At the DFT-HSE06 level, Pb8S5Se3 (Cm, monoclinic) (Cm order with 42% unlike pairs) shows a calculated band gap of 0.85 eV.
According to DFT (LDA), tetrataenite (NiFe) (+3.38% shear strain between [001] and [100]) has a calculated band gap of 0.00 eV.
At the vdW-DF level, V2Zr2Se7Te (Pm, monoclinic) shows a calculated band gap of 0.00 eV.
According to DFT-HSE06, Ba2Au2Sn (C2/c, monoclinic) has a calculated band gap of 0.00 eV.
At the DFT-PBEsol level, Nb2VCr (P4/mmm, tetragonal) shows a calculated band gap of 0.00 eV.
According to DFT-HSE06, BaCuZn2 (R3m, rhombohedral) has a calculated band gap of 0.00 eV.
According to DFT-PBEsol, Hf4MnRh3 (P4/mmm, tetragonal) (+0.8% uniaxial strain along [110]) has a calculated band gap of 0.00 eV.
According to DFT (LDA), Cd4Zn4Se7Te (P3m1, trigonal) has a calculated band gap of 0.00 eV.